{"compound": "HfZrTi2S8", "space_group": "Pm", "method": "MACE-MPA-0+D3(BJ) (machine-learned potential)", "bulk modulus [GPa]": 81}
{"compound": "SnSi5Ge6", "space_group": "Cm", "system": "-2.4% uniaxial strain along [100]", "method": "GFN1-xTB (tight binding)", "calculated smallest direct gap [eV]": 0.545}
{"compound": "H4MgCdO4", "system": "2D slab", "method": "r²SCAN", "calculated smallest direct gap [eV]": 3.310}
{"compound": "R-phase BFO", "system": "at 15 GPa", "method": "LDA+U", "net magnetic moment [μB per atom]": 0.00, "expt.": "BiFeO3 (perovskite): saturation moment per atom 0.01 μB (in a saturating field, 5 K, weak ferromagnetism of canted antiferromagnet, epitaxial film, SQUID magnetometry)"}
{"compound": "gadolinium antimonide (GdSb)", "space_group": "I4/mmm", "method": "PBEsol", "density of states within about 0.4 eV of the Fermi level [states/eV per atom]": 0.341, "largest spin moment on one atom [μB]": 6.787}
{"compound": "AlIn3O6", "space_group": "R3", "system": "-0.8% biaxial strain in the (11-20) plane", "method": "PBE", "energy relative to the unstrained cell [meV/atom]": 1.438, "mean in-plane stress, positive in tension [GPa]": -2.163}
{"compound": "rock salt tantalum monocarbide", "space_group": "Fm-3m", "method": "SevenNet-l3i5 (machine-learned potential)", "bulk modulus [GPa]": 326, "expt.": "bulk modulus 330 GPa"}
{"compound": "Mg4HfSnO8", "space_group": "P2/m", "method": "MACE-MPA-0 (machine-learned potential)", "volume [Å³ per atom]": 11.6}